DFT results

| compound | space group | method | formation energy [eV per atom] |
|---|---|---|---|
| Pb$_2$Cu(BO$_3$)$_2$ | C2/m, no. 12 | r2SCAN+rVV10 | -1.84 |